{"compound": "α-SiO2 (quartz) (10-10) with 7.6 vicinal Si–OH per nm²", "system": "etch step (*O)3SiF + HF(g) + NH3(g) → (*O)2SiF2 + *OH + NH3(g) (HF breaking the Si-O back bond, with NH3 as the proton's relay), A_cell = 1.31 nm²", "method": "HSE06-D3(BJ)//r2SCAN+rVV10 with a CCSD(T) cluster correction", "remark": "not checked against measurements; a proton is already shared or passed in the adsorbed state; the reference surface relaxed to a lower form", "co-adsorption energy of both molecules before reaction (negative if bound) [eV]": -1.81}
{"compound": "a regular C-C bond with added 2 H near the interface of SiO2 on the polar faces of 4H-SiC (model 4)", "system": "1.1 Å into the 4H-SiC from interface 1, the Si face, (0001), of 4H-SiC against SiO2", "method": "DFT-r2SCAN", "remark": "one site in one model; one charge is only metastable; the same calculation in HSE06 missed its lab check", "transition level above valence band of 4H-SiC (+1/0) [eV]": -0.45, "transition level above valence band of 4H-SiC (0/-1) [eV]": 3.94}
{"compound": "an N dangling bond (backed by two Si) near the interface of Si3N4 on the polar faces of GaN", "system": "2.7 Å into the amorphous Si3N4 from interface 1, the Ga face, (0001), of GaN against Si3N4, total charge 0, reaction: N• + H2 → N-H + H", "method": "r2SCAN+rVV10", "remark": "one path at one site in one model; not checked against measurements", "reaction energy from separated reactants to separated products [eV]": 0.00}
{"compound": "substitutional F on the O site in amorphous Ga-Zn-O (Ga:Zn = 1:5)", "system": "O site with Ga–O = 1.82 Å and Zn–O = 1.96, 2.02, 2.38 Å before defect formation", "method": "HSE06 (relaxed in HSE06)", "remark": "a learned potential made the glass; not checked against measurements; one site in one model", "Fermi level, counted upwards from the conduction band minimum, at which the ion takes two electrons and parts into a neutral O vacancy and a distant ion (charge +1) [eV]": 0.14}
{"compound": "bare silicon (100) surface with p(2×2) buckled dimers", "system": "reaction TaCl5 → TaCl4* + Cl* (dissociative adsorption), A_cell = 1.18 nm²", "method": "RPBE//r2SCAN+rVV10", "remark": "not checked against measurements", "adsorption energy before reaction (negative if bound) [eV]": 0.02, "reaction energy (from the separated reactants to the product) [eV]": -1.06, "reaction energy (from the separated reactants to the product, at the best site found) [eV]": -0.91}
{"compound": "amorphous Ga-Zn mixed oxide with a molar Ga-to-Zn ratio of 1:2", "system": "Zn atom (neighbours O at 1.90, 2.00, 2.05 and 2.16 Å; nearest metal Zn at 2.78 Å; 5.09 Å from the defect) at an O vacancy holding one H (charge 0; as H on metal; the missing O was bonded to 1 Ga and 3 Zn; nearest metals Ga at 2.0 Å, Zn at 2.0 Å, Zn at 2.3 Å, Zn at 2.4 Å and Ga at 3.6 Å)", "method": "LAK on r2SCAN geometries", "remark": "not checked against measurements; a learned potential made the glass; the isotropic part lacks core polarization; this form is never the stable one in HSE06", "isotropic ⁶⁷Zn hyperfine coupling [MHz]": 7.4, "principal ⁶⁷Zn hyperfine value (smallest in size) [MHz]": 7.1, "principal ⁶⁷Zn hyperfine value (middle in size) [MHz]": 7.2, "principal ⁶⁷Zn hyperfine value (largest in size) [MHz]": 7.9}
{"compound": "diamond(111), with one H on each top C atom, after replacing 1.1 H per nm² by Cl", "system": "0.88 nm² slab cell", "method": "r2SCAN+rVV10", "mean Bader charge (added Cl bonded to 1 C) [e]": -0.35, "mean Cl-C bond length (added Cl bonded to 1 C) [Å]": 1.875}
{"compound": "wurtzite ZnO(10-10), initially bare, with O replaced by 2 Cl at 1.5 per nm²", "system": "recoil ejection of Zn from the surface, surface-normal outward recoil, Er = 13.85 eV, Zn with 2 Zn-O / 2 Zn-Cl bonds to the surface, 2.85 Å below the topmost atom, lateral cell 1.34 nm², 0 K, one trajectory", "method": "r2SCAN molecular dynamics", "gain in potential energy (at 67.82 fs) [eV]": 5.41, "gain in potential energy (at 81.35 fs) [eV]": 6.44, "gain in potential energy (at 93.7 fs) [eV]": 7.59, "gain in potential energy (at 110.21 fs) [eV]": 8.48, "gain in potential energy (at 128.18 fs) [eV]": 8.87, "gain in potential energy (at 147.98 fs) [eV]": 8.44}
{"compound": "cubic La2O3", "space_group": "Ia-3, #206", "system": "Si at the O position", "method": "r2SCAN with HSE06 band edges", "remark": "r2SCAN misplaces the host's 4f levels; the host's gap may be too narrow", "transition level above valence band (0/-2) [eV]": 4.28, "transition level below conduction band (0/-2) [eV]": 0.64}
{"compound": "initially bare GaN(10-10) with 3.0 N per nm² removed and 3 F put in place of each", "system": "reaction N(surface) + 3/2 F2(g) → 3 F(surface) + 1/2 N2(g), 0.99 nm² slab cell", "method": "r2SCAN+rVV10", "remark": "not checked against measurements", "mean reaction energy (from zero up to this coverage) [eV]": -11.25}
{"compound": "amorphous In-Ga mixed oxide with a molar In-to-Ga ratio of 1:5", "system": "Ga atom (neighbours O at 1.83, 1.83, 1.86 and 1.95 Å; nearest metal Ga at 2.75 Å; 3.12 Å from the defect) at an O vacancy (charge +2; the missing O was bonded to 3 Ga; nearest metals Ga at 2.2 Å, Ga at 2.6 Å, Ga at 2.9 Å, Ga at 3.1 Å and Ga at 3.1 Å)", "method": "HSE06 on r2SCAN geometries", "remark": "such values missed their lab check; a learned potential made the glass", "quadrupole coupling C_Q of ⁷¹Ga [MHz]": 20.1, "field-gradient asymmetry η": 0.34}
{"compound": "layered hexagonal phase of GaN containing zinc at 8.33% and zirconium at 8.33% of the cation sites, constrained to stay flat", "system": "Ga40Zn4Zr4N48 SQS supercell, one configuration, coherent with wurtzite (0001) at -2% biaxial strain", "method": "DFT (LDA)", "remark": "not checked against measurements", "lattice constant a [Å]": 3.133, "lattice constant c [Å]": 5.226}
{"compound": "Al3Nb", "space_group": "I4/mmm, #139", "system": "D0₂₂, uniaxial tension along [100], other stresses relaxed", "method": "RPBE", "remark": "not checked against measurements; in r2SCAN an instability sets in before the peak", "engineering tensile strain at the peak stress [%]": 14.6}
{"compound": "Al(CH3CH(CH2)CH3)2Cl* → Al(CH3CH(CH2)CH3)2* + Cl* on the Al-terminated NiAl(100) surface", "method": "rev-vdW-DF2", "Al-Cl distance in the transition state (breaking bond) [Å]": 3.30, "magnitude of the transition state's imaginary frequency (rigid slab) [cm-1]": 51, "zero-point correction to the forward barrier [eV]": -0.01}
{"compound": "monoclinic O2Zr", "system": "F at the O position adjacent to Hf at the Zr position, charge 0, spin 1/2, on the O site with 3 Zr at a mean 2.09 Å, about C1 symmetry, nucleus: Hf with 6 O at 2.04 to 2.24 Å and 1 F at 2.12 Å, part of the defect, 4.18 Å from the atom with the most spin", "method": "DD-PBE0 on HSE06 geometries", "remark": "hardly checked against measurements for such a metal; the isotropic part lacks core polarization", "isotropic ¹⁷⁷Hf hyperfine coupling a [MHz]": -0.57, "axial ¹⁷⁷Hf hyperfine coupling b (A∥ = a + 2b) [MHz]": -0.07}
{"compound": "aqueous cleavage of the Si-Si bond of Si(OH)-Si at a corner of a ten-atom cage cut from silicon and capped with H, as on a (111) face (a cluster model of silicon) by HF with H3O⁺", "system": "microsolvated by 3 additional H2O, c(preassociated etchant) = 1 mol/L, competing associative path, not the lowest path found", "method": "r2SCAN-D4/SMD//B3LYP-D4", "remark": "this method missed its lab check", "Gibbs energy barrier at 25 °C (largest rise from the reactants or any minimum reached first) [kJ/mol]": 111.3}
{"compound": "Al substituting for Ni at the coincidence interface of Si-terminated NiSi2(111) with O-terminated α-quartz SiO2(0001)", "system": "one solute atom per 0.88 nm², with SiO2 strained 2.4% and 2.4% to fit a 7:4 surface-cell match at 19.1° rotation", "method": "DFT-PBEsol", "remark": "the same calculation in r2SCAN missed its lab check; an idealized interface, with no sites tried inside the SiO2; the partner has distorted; the conductor would break within itself first; the bare oxygen-rich face may have a lower form", "Rice-Wang change in the work of separation per solute atom (negative if embrittling) (solute on the NiSi2 fracture surface) [eV]": -1.28}
{"compound": "Si–Si bond cleavage in the silicon cluster model SiH3-SiH3 by OH⁻ in aqueous solution", "system": "microsolvated by 2 extra waters, 1 mol/L etchant, associative route", "method": "ωB97M-V/SMD//B3LYP-D4", "remark": "this method missed its lab check; in ωB97M-V/SMD it lies below a neighboring minimum, so is no barrier from that side", "Gibbs energy of the second transition state relative to the separated reactants (Si-Si breaks, 25 °C) [kJ/mol]": 24.5}
{"compound": "bare Cu(100)", "system": "recoil ejection of Cu from the surface, kick 50° from the outward normal at a random open azimuth to the Cu atom, which has 8 Cu-Cu bonds to the surface and is outermost, 1.01 nm² cell at 0 K", "method": "r2SCAN molecular dynamics", "remark": "this method missed its lab check on differences between elements' cohesive energies; may be off, as the trajectory didn't conserve energy well; it probably has to squeeze past another atom; a weaker kick sends it skimming sideways, and might free it in the end; from the kinematics of one elastic head-on hit from behind, so not a sputtering threshold", "minimum He ion energy to give the threshold recoil [eV]": 39.3, "minimum Ne ion energy to give the threshold recoil [eV]": 12.0, "minimum Ar ion energy to give the threshold recoil [eV]": 9.25, "minimum Kr ion energy to give the threshold recoil [eV]": 8.94, "minimum Xe ion energy to give the threshold recoil [eV]": 9.98, "minimum electron energy to give the threshold recoil [keV]": 211}
{"compound": "GeSe2 glass", "system": "reaction Se-Se + H2S → Se-SH + H-Se of one molecule with one Se-Se bond, one 2.34 Å site chosen for a low transition-state energy, attacked Se having 1 Se and 1 Ge nearest neighbours, leaving Se having 1 Se and 1 Ge, at an angle of 102° to the bond", "method": "PBE0-D3(BJ) on r2SCAN+rVV10 geometries", "remark": "the same calculation in r2SCAN+rVV10 missed its lab check on reaction energies; a learned potential made the glass", "reaction energy (from the free gas and the empty glass, negative if favourable) [eV]": 0.53}
{"compound": "freestanding HfO2 membrane with (101) faces and 8 cation layers, derived from the polar oIII polymorph (Pca2_1)", "system": "bulk P along [001], 1 surface oxygen per face per 36 Å² cell replaced, each by 2 chlorine atoms", "method": "r2SCAN+rVV10", "remark": "not checked against measurements; includes the effect of the field from its faces' net charge; the bare film is only metastable; it may have no barrier to the lower form; only metastable", "energy change from the bare film (per O replaced by 2 Cl, taking up HCl and giving off H2O, negative if favorable) [eV]": -2.909}
{"compound": "gaseous CuCl(NMe3)", "system": "name: chloro(trimethylamine)copper", "method": "ωB97M-V//ωB97X-D3(BJ)", "remark": "not checked against measurements; the ion is at best metastable", "anion vertical detachment energy (the anion is in loosely held pieces) [eV]": 1.55}
{"compound": "SiH3N(CH3)2 adsorbed on Si-terminated IrSi(011) (axes b < a < c) precovered with 7.6 Cl per nm²", "system": "1.57 nm² cell", "method": "optB88-vdW//rev-vdW-DF2", "remark": "the same calculation in rev-vdW-DF2 missed its lab check on clean surfaces; it may split as it lands", "adsorption energy (negative if bound) [eV]": -0.61}
{"compound": "short-circuited Mo(110)/Pca2_1-ZrO2(001)/Mo(110) heterostructure", "system": "8 cation planes thick, bcc Mo strained to fit the film, abrupt single-domain model, polarization counted from cubic fluorite, with 1/2 O removed and 1/2 F added for each outermost cation at its top interface, polarized away from the top interface", "method": "LDA on r2SCAN+rVV10 geometries", "remark": "not checked against measurements; includes any change in the interface's reconstruction", "energy change from the stoichiometric interface (relative to O2 and F2 at 0 K, uncorrected) [eV per O replaced]": 0.57}
{"compound": "HfO4Si", "space_group": "I41/amd, #141", "system": "P at the Si position adjacent to the Hf vacancy, charge -3, atom: P with 4 O at 1.50 to 1.58 Å, part of the defect", "method": "DFT-r2SCAN", "Bader charge of P (ground state) [e]": 3.76}
{"compound": "the aqueous cleavage of the Si-O bond of Si(CH3)(OH)2-OSiH3 (a cluster model of a low-k organosilicate) by HF", "system": "4 further explicit waters, etchant at 1 mol/L, associative path", "method": "ωB97M-V/C-PCM//B3LYP-D4", "remark": "this method missed its lab check", "Gibbs energy barrier at 25 °C (largest rise from the reactants or any minimum reached first) [kJ/mol]": 70.9, "log10 of the Eyring rate per bond in s⁻¹ (25 °C, 1 mol/L of etchant)": 0.4}
{"compound": "β-ZrF4(-111)", "system": "ligand transfer F* + AlH(CH3)2 → H* + AlF(CH3)2, which hands H to a top Zr atom (originally bonded to 6 F), 1.80 nm² cell", "method": "transition-state theory on RPBE//r2SCAN+rVV10", "remark": "r2SCAN+rVV10 missed its lab check on barriers; a higher saddle may lie on the way; a lower path may exist; the products lie above the transition state", "log10 of the rate constant of crossing the barrier in s⁻¹ (from the adsorbed state, 150 °C)": 9.2, "log10 of the rate constant of crossing the barrier in s⁻¹ (from the adsorbed state, 250 °C)": 10.0, "log10 of the rate constant of crossing the barrier in s⁻¹ (from the adsorbed state, 350 °C)": 10.5}
{"compound": "SiH2Cl2* → SiH2Cl* + Cl* step on NbSi2(10-12) with Si termination and 9.1 Cl per nm² preadsorbed", "system": "slab cell with a surface area of 1.53 nm²", "method": "optB88-vdW//rev-vdW-DF2", "remark": "the same calculation in rev-vdW-DF2 missed its lab check on clean surfaces' barriers; the surface itself rearranges; the layer rearranges into a higher form than its reference, and a lower one may exist; an adsorbed state may be short-lived; the layer has a lower arrangement that the search missed; counts from the reactant's rearranged layer; the top may be too high, as its layer is in a higher form than the reactant's; the search may have missed a lower arrangement of the layer; may include a further rebuilding of the surface; only an estimate, as no saddle converged", "reverse activation barrier from the separately adsorbed products [eV]": 1.89}
{"compound": "α-Al2O3", "space_group": "R-3c, #167", "system": "Ru at the Al position, charge -2, spin 1/2, about C1 symmetry, nucleus: Al with 6 O at 1.75 to 2.02 Å, 3.53 Å from the atom with the most spin", "method": "DD-PBE0 on HSE06 geometries", "remark": "this charge is never the stable one; the isotropic part lacks core polarization", "isotropic ²⁷Al hyperfine coupling a [MHz]": 3.58, "axial ²⁷Al hyperfine coupling b (A∥ = a + 2b) [MHz]": 0.64}
{"compound": "gaseous Ga(NH2)(NHtBu)", "system": "name: amido(tert-butylamido)gallium", "method": "ωB97M-V//ωB97X-D3(BJ)", "remark": "not checked against measurements", "adiabatic ionization energy [eV]": 6.11}
{"compound": "Si0.5Ge0.5(100)-(2×1):Cl with one Cl per dimer atom", "system": "O atom (bonded to O, and to Si of the surface; O-O 1.51 Å, O-surface Si 1.76 Å) of intact adsorbed O2, θ = 0.82 nm⁻²", "method": "r2SCAN+rVV10", "remark": "one random arrangement of the alloy; at best metastable, as a reacted form is lower; a bond of the surface opens", "height above the adsorbate-free surface's top heavy atom [Å]": -1.5}
{"compound": "amorphous In-Zn mixed oxide with a molar In-to-Zn ratio of 1:2", "system": "In atom (bonded to 6 O at 2.13 to 2.47 Å), pristine structure from quench run 7", "method": "LAK on r2SCAN geometries", "remark": "such values missed their lab check, which had only other elements; a learned potential made the glass", "quadrupole coupling C_Q of ¹¹⁵In [MHz]": 227}